* L12 Fe3Ge, Ni_Fe, 1 in 24: r²SCAN unit cell dimension a 3.662 Å, mean dopant–neighbour distance over the 12 closest atoms 2.578 Å, change in average atomic volume -0.314 %
* Li3NbO4 in Pmn21: HSE06 unit cell dimension a 6.494 Å, length of lattice vector b 5.597 Å, length of lattice vector c 4.942 Å, mass density 3.286 g cm⁻³, mean distance to the closest neighbouring atom 1.887 Å, separation of the closest pair of atoms 1.843 Å
* TaIrCo in P63/mmc: r²SCAN unit cell dimension a 4.232 Å, length of lattice vector c 5.330 Å, mass density 17.35 g cm⁻³, mean distance to the closest neighbouring atom 2.517 Å, separation of the closest pair of atoms 2.444 Å
* Ti2V3C4 in C2/m, W_V (5-fold site), 1 in 9: r²SCAN unit cell dimension a 9.854 Å, length of lattice vector b 2.971 Å, length of lattice vector c 7.303 Å, mean dopant–neighbour distance over the 5 closest atoms 2.106 Å, change in average atomic volume 1.218 %